{"compound": "TaRh2", "space_group": "Pnma", "system": "r2SCAN structure, axes b < a < c", "method": "HSE06 + Boltzmann transport with a constant mean free path", "remark": "not checked against measurements", "transverse orbital magnetoresistance Δρ/ρ (averaged over three axes, with field times mean free path at 100 T nm) [%]": 3.1, "transverse orbital magnetoresistance Δρ/ρ (averaged over three axes, with field times mean free path at 1000 T nm) [%]": 93, "longitudinal orbital magnetoresistance Δρ/ρ (averaged over three axes, with field times mean free path at 100 T nm) [%]": 1.1, "longitudinal orbital magnetoresistance Δρ/ρ (averaged over three axes, with field times mean free path at 1000 T nm) [%]": 19}
{"compound": "YNiAl3", "space_group": "Pnma", "system": "crystal structure from r2SCAN, cell edges b, a, c in order of increasing length", "method": "PBEsol + Boltzmann transport with a constant mean free path", "remark": "not checked against measurements", "transverse orbital magnetoresistance Δρ/ρ (averaged over three axes, with field times mean free path at 100 T nm) [%]": 2.1, "transverse orbital magnetoresistance Δρ/ρ (averaged over three axes, with field times mean free path at 1000 T nm) [%]": 45, "longitudinal orbital magnetoresistance Δρ/ρ (averaged over three axes, with field times mean free path at 100 T nm) [%]": 0.73, "longitudinal orbital magnetoresistance Δρ/ρ (averaged over three axes, with field times mean free path at 1000 T nm) [%]": 13}
{"compound": "CaZn2Ge2", "space_group": "I4/mmm", "system": "r2SCAN-relaxed structure", "method": "r2SCAN + Boltzmann transport with a constant mean free path", "remark": "not checked against measurements", "transverse orbital magnetoresistance Δρ/ρ (averaged over three axes, with field times mean free path at 100 T nm) [%]": 3.0, "transverse orbital magnetoresistance Δρ/ρ (averaged over three axes, with field times mean free path at 1000 T nm) [%]": 73, "longitudinal orbital magnetoresistance Δρ/ρ (averaged over three axes, with field times mean free path at 100 T nm) [%]": 1.5, "longitudinal orbital magnetoresistance Δρ/ρ (averaged over three axes, with field times mean free path at 1000 T nm) [%]": 18}
{"compound": "L12 NbZn3", "space_group": "Pm-3m", "system": "r2SCAN-relaxed structure", "method": "PBEsol + Boltzmann transport with a constant mean free path", "remark": "not checked against measurements", "transverse orbital magnetoresistance Δρ/ρ (averaged over three axes, with field times mean free path at 100 T nm) [%]": 0.58, "transverse orbital magnetoresistance Δρ/ρ (averaged over three axes, with field times mean free path at 1000 T nm) [%]": 21, "longitudinal orbital magnetoresistance Δρ/ρ (averaged over three axes, with field times mean free path at 100 T nm) [%]": 0.19, "longitudinal orbital magnetoresistance Δρ/ρ (averaged over three axes, with field times mean free path at 1000 T nm) [%]": 4.7}
{"compound": "sudburyite (PdSb)", "space_group": "P63/mmc", "system": "r2SCAN structure", "method": "PBEsol + Boltzmann transport with a constant mean free path", "remark": "not checked against measurements", "transverse orbital magnetoresistance Δρ/ρ (averaged over three axes, with field times mean free path at 100 T nm) [%]": 1.0, "transverse orbital magnetoresistance Δρ/ρ (averaged over three axes, with field times mean free path at 1000 T nm) [%]": 30, "longitudinal orbital magnetoresistance Δρ/ρ (averaged over three axes, with field times mean free path at 100 T nm) [%]": 0.52, "longitudinal orbital magnetoresistance Δρ/ρ (averaged over three axes, with field times mean free path at 1000 T nm) [%]": 13}
{"compound": "LaIrSi3", "space_group": "I4mm", "system": "r2SCAN-relaxed structure", "method": "r2SCAN + Boltzmann transport with a constant mean free path", "remark": "not checked against measurements", "transverse orbital magnetoresistance Δρ/ρ (averaged over three axes, with field times mean free path at 100 T nm) [%]": 0.81, "transverse orbital magnetoresistance Δρ/ρ (averaged over three axes, with field times mean free path at 1000 T nm) [%]": 31, "longitudinal orbital magnetoresistance Δρ/ρ (averaged over three axes, with field times mean free path at 100 T nm) [%]": 0.34, "longitudinal orbital magnetoresistance Δρ/ρ (averaged over three axes, with field times mean free path at 1000 T nm) [%]": 11}
{"compound": "CaCdPb", "space_group": "P-62m", "system": "r2SCAN structure", "method": "LAK + Boltzmann transport with a constant mean free path", "remark": "not checked against measurements", "transverse orbital magnetoresistance Δρ/ρ (averaged over three axes, with field times mean free path at 100 T nm) [%]": 2.6, "transverse orbital magnetoresistance Δρ/ρ (averaged over three axes, with field times mean free path at 1000 T nm) [%]": 110, "longitudinal orbital magnetoresistance Δρ/ρ (averaged over three axes, with field times mean free path at 100 T nm) [%]": 0.76, "longitudinal orbital magnetoresistance Δρ/ρ (averaged over three axes, with field times mean free path at 1000 T nm) [%]": 14}
{"compound": "TaMoN", "space_group": "P4/nmm", "system": "r2SCAN-relaxed structure", "method": "PBEsol + Boltzmann transport with a constant mean free path", "remark": "not checked against measurements; the lattice has imaginary phonons at 295 K in one or more functionals", "transverse orbital magnetoresistance Δρ/ρ (averaged over three axes, with field times mean free path at 100 T nm) [%]": 1.3, "transverse orbital magnetoresistance Δρ/ρ (averaged over three axes, with field times mean free path at 1000 T nm) [%]": 36, "longitudinal orbital magnetoresistance Δρ/ρ (averaged over three axes, with field times mean free path at 100 T nm) [%]": 0.58, "longitudinal orbital magnetoresistance Δρ/ρ (averaged over three axes, with field times mean free path at 1000 T nm) [%]": 5.8}
{"compound": "Ni5Al3", "space_group": "Cmmm", "system": "r2SCAN-relaxed structure, c < a < b", "method": "LAK + Boltzmann transport with a constant mean free path", "remark": "not checked against measurements", "transverse orbital magnetoresistance Δρ/ρ (averaged over three axes, with field times mean free path at 100 T nm) [%]": 1.2, "transverse orbital magnetoresistance Δρ/ρ (averaged over three axes, with field times mean free path at 1000 T nm) [%]": 29, "longitudinal orbital magnetoresistance Δρ/ρ (averaged over three axes, with field times mean free path at 100 T nm) [%]": 0.62, "longitudinal orbital magnetoresistance Δρ/ρ (averaged over three axes, with field times mean free path at 1000 T nm) [%]": 16}
{"compound": "Li4Ba3Sb4", "space_group": "Immm", "system": "r²SCAN geometry, a < b < c setting", "method": "r2SCAN + spin-orbit coupling + Boltzmann transport with a constant mean free path", "remark": "not checked against measurements; without dispersion, so weakly bound layers or chains may lie too far apart; its Fermi surface is small, so slight doping could change this greatly; it has a gap, or nearly one, in some functional, so may be no metal", "transverse orbital magnetoresistance Δρ/ρ (averaged over three axes, with field times mean free path at 100 T nm) [%]": 4.6, "transverse orbital magnetoresistance Δρ/ρ (averaged over three axes, with field times mean free path at 1000 T nm) [%]": 230, "longitudinal orbital magnetoresistance Δρ/ρ (averaged over three axes, with field times mean free path at 100 T nm) [%]": 0.16, "longitudinal orbital magnetoresistance Δρ/ρ (averaged over three axes, with field times mean free path at 1000 T nm) [%]": 2.3}
{"compound": "TlCu2S2", "space_group": "I4/mmm", "system": "r2SCAN structure", "method": "LAK + Boltzmann transport with a constant mean free path", "remark": "not checked against measurements", "transverse orbital magnetoresistance Δρ/ρ (averaged over three axes, with field times mean free path at 100 T nm) [%]": 0.80, "transverse orbital magnetoresistance Δρ/ρ (averaged over three axes, with field times mean free path at 1000 T nm) [%]": 35, "longitudinal orbital magnetoresistance Δρ/ρ (averaged over three axes, with field times mean free path at 100 T nm) [%]": 0.48, "longitudinal orbital magnetoresistance Δρ/ρ (averaged over three axes, with field times mean free path at 1000 T nm) [%]": 19}
{"compound": "Nb5Ge3", "space_group": "P63/mcm", "system": "r2SCAN structure", "method": "LAK + Boltzmann transport with a constant mean free path", "remark": "not checked against measurements", "transverse orbital magnetoresistance Δρ/ρ (averaged over three axes, with field times mean free path at 100 T nm) [%]": 4.8, "transverse orbital magnetoresistance Δρ/ρ (averaged over three axes, with field times mean free path at 1000 T nm) [%]": 85, "longitudinal orbital magnetoresistance Δρ/ρ (averaged over three axes, with field times mean free path at 100 T nm) [%]": 2.3, "longitudinal orbital magnetoresistance Δρ/ρ (averaged over three axes, with field times mean free path at 1000 T nm) [%]": 40}
{"compound": "CuBe", "space_group": "Pm-3m", "system": "r2SCAN structure", "method": "LAK + Boltzmann transport with a constant mean free path", "remark": "not checked against measurements", "transverse orbital magnetoresistance Δρ/ρ (averaged over three axes, with field times mean free path at 100 T nm) [%]": 0.27, "transverse orbital magnetoresistance Δρ/ρ (averaged over three axes, with field times mean free path at 1000 T nm) [%]": 9.5, "longitudinal orbital magnetoresistance Δρ/ρ (averaged over three axes, with field times mean free path at 100 T nm) [%]": 0.089, "longitudinal orbital magnetoresistance Δρ/ρ (averaged over three axes, with field times mean free path at 1000 T nm) [%]": 5.0}
{"compound": "pyrite-type OsO2", "system": "r2SCAN-relaxed structure", "method": "r2SCAN + Boltzmann transport with a constant mean free path", "remark": "not checked against measurements", "transverse orbital magnetoresistance Δρ/ρ (averaged over three axes, with field times mean free path at 100 T nm) [%]": 1.3, "transverse orbital magnetoresistance Δρ/ρ (averaged over three axes, with field times mean free path at 1000 T nm) [%]": 47, "longitudinal orbital magnetoresistance Δρ/ρ (averaged over three axes, with field times mean free path at 100 T nm) [%]": 0.99, "longitudinal orbital magnetoresistance Δρ/ρ (averaged over three axes, with field times mean free path at 1000 T nm) [%]": 30}
{"compound": "HfCu2P2", "space_group": "P-3m1", "system": "r2SCAN-relaxed structure", "method": "PBEsol + Boltzmann transport with a constant mean free path", "remark": "not checked against measurements", "transverse orbital magnetoresistance Δρ/ρ (averaged over three axes, with field times mean free path at 100 T nm) [%]": 2.4, "transverse orbital magnetoresistance Δρ/ρ (averaged over three axes, with field times mean free path at 1000 T nm) [%]": 81, "longitudinal orbital magnetoresistance Δρ/ρ (averaged over three axes, with field times mean free path at 100 T nm) [%]": 1.0, "longitudinal orbital magnetoresistance Δρ/ρ (averaged over three axes, with field times mean free path at 1000 T nm) [%]": 28}
{"compound": "YAuPb", "space_group": "F-43m", "system": "r2SCAN structure", "method": "r2SCAN + spin-orbit coupling + Boltzmann transport with a constant mean free path", "remark": "not checked against measurements; its Fermi surface is small, so slight doping could change this greatly; it has a gap, or nearly one, in some functional, so may be no metal", "transverse orbital magnetoresistance Δρ/ρ (averaged over three axes, with field times mean free path at 100 T nm) [%]": 5.6, "transverse orbital magnetoresistance Δρ/ρ (averaged over three axes, with field times mean free path at 1000 T nm) [%]": 160, "longitudinal orbital magnetoresistance Δρ/ρ (averaged over three axes, with field times mean free path at 100 T nm) [%]": 0.48, "longitudinal orbital magnetoresistance Δρ/ρ (averaged over three axes, with field times mean free path at 1000 T nm) [%]": 3.3}
{"compound": "Sr2N", "space_group": "R-3m", "system": "r2SCAN structure", "method": "HSE06 + Boltzmann transport with a constant mean free path", "remark": "not checked against measurements; without dispersion, so weakly bound layers or chains may lie too far apart", "transverse orbital magnetoresistance Δρ/ρ (averaged over three axes, with field times mean free path at 100 T nm) [%]": 0.19, "transverse orbital magnetoresistance Δρ/ρ (averaged over three axes, with field times mean free path at 1000 T nm) [%]": 15, "longitudinal orbital magnetoresistance Δρ/ρ (averaged over three axes, with field times mean free path at 100 T nm) [%]": 0.16, "longitudinal orbital magnetoresistance Δρ/ρ (averaged over three axes, with field times mean free path at 1000 T nm) [%]": 14}
{"compound": "SrNiSn3", "space_group": "I4mm", "system": "r2SCAN-relaxed structure", "method": "r2SCAN + Boltzmann transport with a constant mean free path", "remark": "not checked against measurements", "transverse orbital magnetoresistance Δρ/ρ (averaged over three axes, with field times mean free path at 100 T nm) [%]": 2.4, "transverse orbital magnetoresistance Δρ/ρ (averaged over three axes, with field times mean free path at 1000 T nm) [%]": 51, "longitudinal orbital magnetoresistance Δρ/ρ (averaged over three axes, with field times mean free path at 100 T nm) [%]": 1.6, "longitudinal orbital magnetoresistance Δρ/ρ (averaged over three axes, with field times mean free path at 1000 T nm) [%]": 23}
{"compound": "LuNi", "space_group": "Pnma", "system": "r2SCAN-optimized geometry with lattice parameters b < c < a", "method": "r2SCAN + Boltzmann transport with a constant mean free path", "remark": "not checked against measurements", "transverse orbital magnetoresistance Δρ/ρ (averaged over three axes, with field times mean free path at 100 T nm) [%]": 1.0, "transverse orbital magnetoresistance Δρ/ρ (averaged over three axes, with field times mean free path at 1000 T nm) [%]": 31, "longitudinal orbital magnetoresistance Δρ/ρ (averaged over three axes, with field times mean free path at 100 T nm) [%]": 0.68, "longitudinal orbital magnetoresistance Δρ/ρ (averaged over three axes, with field times mean free path at 1000 T nm) [%]": 18}
{"compound": "L21 YAg2In", "system": "r2SCAN-relaxed structure", "method": "HSE06 + Boltzmann transport with a constant mean free path", "remark": "not checked against measurements", "transverse orbital magnetoresistance Δρ/ρ (averaged over three axes, with field times mean free path at 100 T nm) [%]": 1.8, "transverse orbital magnetoresistance Δρ/ρ (averaged over three axes, with field times mean free path at 1000 T nm) [%]": 56, "longitudinal orbital magnetoresistance Δρ/ρ (averaged over three axes, with field times mean free path at 100 T nm) [%]": 1.1, "longitudinal orbital magnetoresistance Δρ/ρ (averaged over three axes, with field times mean free path at 1000 T nm) [%]": 17}
{"compound": "D022 HfGa3", "space_group": "I4/mmm", "system": "r2SCAN structure", "method": "r2SCAN + Boltzmann transport with a constant mean free path", "remark": "not checked against measurements", "transverse orbital magnetoresistance Δρ/ρ (averaged over three axes, with field times mean free path at 100 T nm) [%]": 0.62, "transverse orbital magnetoresistance Δρ/ρ (averaged over three axes, with field times mean free path at 1000 T nm) [%]": 25, "longitudinal orbital magnetoresistance Δρ/ρ (averaged over three axes, with field times mean free path at 100 T nm) [%]": 0.29, "longitudinal orbital magnetoresistance Δρ/ρ (averaged over three axes, with field times mean free path at 1000 T nm) [%]": 9.9}
{"compound": "LaRu2Ge2", "space_group": "I4/mmm", "system": "r2SCAN-relaxed structure", "method": "r2SCAN + spin-orbit coupling + Boltzmann transport with a constant mean free path", "remark": "not checked against measurements", "transverse orbital magnetoresistance Δρ/ρ (averaged over three axes, with field times mean free path at 100 T nm) [%]": 0.45, "transverse orbital magnetoresistance Δρ/ρ (averaged over three axes, with field times mean free path at 1000 T nm) [%]": 18, "longitudinal orbital magnetoresistance Δρ/ρ (averaged over three axes, with field times mean free path at 100 T nm) [%]": 0.096, "longitudinal orbital magnetoresistance Δρ/ρ (averaged over three axes, with field times mean free path at 1000 T nm) [%]": 2.4}
{"compound": "ScPdGa", "space_group": "Pnma", "system": "r2SCAN structure, axes b < a < c", "method": "r2SCAN + spin-orbit coupling + Boltzmann transport with a constant mean free path", "remark": "not checked against measurements", "transverse orbital magnetoresistance Δρ/ρ (averaged over three axes, with field times mean free path at 100 T nm) [%]": 2.6, "transverse orbital magnetoresistance Δρ/ρ (averaged over three axes, with field times mean free path at 1000 T nm) [%]": 56, "longitudinal orbital magnetoresistance Δρ/ρ (averaged over three axes, with field times mean free path at 100 T nm) [%]": 0.89, "longitudinal orbital magnetoresistance Δρ/ρ (averaged over three axes, with field times mean free path at 1000 T nm) [%]": 14}
{"compound": "Ni3Sn", "space_group": "Pmmn", "system": "r2SCAN-optimized geometry with lattice parameters a < c < b", "method": "r2SCAN + spin-orbit coupling + Boltzmann transport with a constant mean free path", "remark": "not checked against measurements", "transverse orbital magnetoresistance Δρ/ρ (averaged over three axes, with field times mean free path at 100 T nm) [%]": 1.4, "transverse orbital magnetoresistance Δρ/ρ (averaged over three axes, with field times mean free path at 1000 T nm) [%]": 33, "longitudinal orbital magnetoresistance Δρ/ρ (averaged over three axes, with field times mean free path at 100 T nm) [%]": 0.74, "longitudinal orbital magnetoresistance Δρ/ρ (averaged over three axes, with field times mean free path at 1000 T nm) [%]": 16}
{"compound": "YNi3Ga2", "space_group": "P6/mmm", "system": "r2SCAN-relaxed structure", "method": "r2SCAN + spin-orbit coupling + Boltzmann transport with a constant mean free path", "remark": "not checked against measurements", "transverse orbital magnetoresistance Δρ/ρ (averaged over three axes, with field times mean free path at 100 T nm) [%]": 3.1, "transverse orbital magnetoresistance Δρ/ρ (averaged over three axes, with field times mean free path at 1000 T nm) [%]": 88, "longitudinal orbital magnetoresistance Δρ/ρ (averaged over three axes, with field times mean free path at 100 T nm) [%]": 1.6, "longitudinal orbital magnetoresistance Δρ/ρ (averaged over three axes, with field times mean free path at 1000 T nm) [%]": 31}
{"compound": "LiPd2Tl", "space_group": "I4/mmm", "system": "r2SCAN-relaxed structure", "method": "HSE06 + Boltzmann transport with a constant mean free path", "remark": "not checked against measurements", "transverse orbital magnetoresistance Δρ/ρ (averaged over three axes, with field times mean free path at 100 T nm) [%]": 0.62, "transverse orbital magnetoresistance Δρ/ρ (averaged over three axes, with field times mean free path at 1000 T nm) [%]": 21, "longitudinal orbital magnetoresistance Δρ/ρ (averaged over three axes, with field times mean free path at 100 T nm) [%]": 0.34, "longitudinal orbital magnetoresistance Δρ/ρ (averaged over three axes, with field times mean free path at 1000 T nm) [%]": 9.3}
{"compound": "La2Cu2In", "space_group": "P4/mbm", "system": "r2SCAN-relaxed structure", "method": "PBEsol + Boltzmann transport with a constant mean free path", "remark": "not checked against measurements", "transverse orbital magnetoresistance Δρ/ρ (averaged over three axes, with field times mean free path at 100 T nm) [%]": 3.1, "transverse orbital magnetoresistance Δρ/ρ (averaged over three axes, with field times mean free path at 1000 T nm) [%]": 57, "longitudinal orbital magnetoresistance Δρ/ρ (averaged over three axes, with field times mean free path at 100 T nm) [%]": 1.4, "longitudinal orbital magnetoresistance Δρ/ρ (averaged over three axes, with field times mean free path at 1000 T nm) [%]": 27}
{"compound": "Mg3In", "space_group": "P63/mmc", "system": "r2SCAN-relaxed structure", "method": "r2SCAN + spin-orbit coupling + Boltzmann transport with a constant mean free path", "remark": "not checked against measurements", "transverse orbital magnetoresistance Δρ/ρ (averaged over three axes, with field times mean free path at 100 T nm) [%]": 4.8, "transverse orbital magnetoresistance Δρ/ρ (averaged over three axes, with field times mean free path at 1000 T nm) [%]": 90, "longitudinal orbital magnetoresistance Δρ/ρ (averaged over three axes, with field times mean free path at 100 T nm) [%]": 2.4, "longitudinal orbital magnetoresistance Δρ/ρ (averaged over three axes, with field times mean free path at 1000 T nm) [%]": 29}
{"compound": "SrPt2", "space_group": "Fd-3m", "system": "r2SCAN structure", "method": "r2SCAN + Boltzmann transport with a constant mean free path", "remark": "not checked against measurements", "transverse orbital magnetoresistance Δρ/ρ (averaged over three axes, with field times mean free path at 100 T nm) [%]": 1.5, "transverse orbital magnetoresistance Δρ/ρ (averaged over three axes, with field times mean free path at 1000 T nm) [%]": 51, "longitudinal orbital magnetoresistance Δρ/ρ (averaged over three axes, with field times mean free path at 100 T nm) [%]": 0.82, "longitudinal orbital magnetoresistance Δρ/ρ (averaged over three axes, with field times mean free path at 1000 T nm) [%]": 19}
{"compound": "C15 YPt2", "system": "r2SCAN-relaxed structure", "method": "r2SCAN + spin-orbit coupling + Boltzmann transport with a constant mean free path", "remark": "not checked against measurements", "transverse orbital magnetoresistance Δρ/ρ (averaged over three axes, with field times mean free path at 100 T nm) [%]": 1.5, "transverse orbital magnetoresistance Δρ/ρ (averaged over three axes, with field times mean free path at 1000 T nm) [%]": 57, "longitudinal orbital magnetoresistance Δρ/ρ (averaged over three axes, with field times mean free path at 100 T nm) [%]": 0.29, "longitudinal orbital magnetoresistance Δρ/ρ (averaged over three axes, with field times mean free path at 1000 T nm) [%]": 7.9}
{"compound": "Nb5B6", "space_group": "Cmmm", "system": "r2SCAN-optimized geometry with lattice parameters a < c < b", "method": "PBEsol + Boltzmann transport with a constant mean free path", "remark": "not checked against measurements", "transverse orbital magnetoresistance Δρ/ρ (averaged over three axes, with field times mean free path at 100 T nm) [%]": 2.2, "transverse orbital magnetoresistance Δρ/ρ (averaged over three axes, with field times mean free path at 1000 T nm) [%]": 53, "longitudinal orbital magnetoresistance Δρ/ρ (averaged over three axes, with field times mean free path at 100 T nm) [%]": 0.96, "longitudinal orbital magnetoresistance Δρ/ρ (averaged over three axes, with field times mean free path at 1000 T nm) [%]": 16}
{"compound": "CsCl-type LuHg", "space_group": "Pm-3m", "system": "r2SCAN-relaxed structure", "method": "PBEsol + Boltzmann transport with a constant mean free path", "remark": "not checked against measurements", "transverse orbital magnetoresistance Δρ/ρ (averaged over three axes, with field times mean free path at 100 T nm) [%]": 1.1, "transverse orbital magnetoresistance Δρ/ρ (averaged over three axes, with field times mean free path at 1000 T nm) [%]": 24, "longitudinal orbital magnetoresistance Δρ/ρ (averaged over three axes, with field times mean free path at 100 T nm) [%]": 0.21, "longitudinal orbital magnetoresistance Δρ/ρ (averaged over three axes, with field times mean free path at 1000 T nm) [%]": 4.4}